diamond (C) with 10^20.35 cm⁻³ of boron incorporated during growth at 1700 °C was studied in HSE (25% exact exchange, 33% in cubic BN) defect energies in mass action, where its log₁₀(p/cm⁻³) equals 19.70, its solid solubility as log10(atoms/cm³) equals 19.82 and its supersaturation of the dopant equals 0.476 eV.